Crystal	Symmetry	Method	Mean atomic volume [Å^3/atom]
ordered Bi2Se2Te0.5S0.5	C2/m, No. 12	r2SCAN+rVV10	29.6
YSc4N5 (yttrium scandium nitride)	I4/m, No. 87	PET-MAD-S 1.6+D3(BJ) (machine-learned potential)	11.8
La3AgO6 (lanthanum silver oxide)	P2/m, No. 10	SevenNet-0 (machine-learned potential)	15.9
ErGa intermetallic	Cmcm, No. 63	DFT (PBEsol)	23.6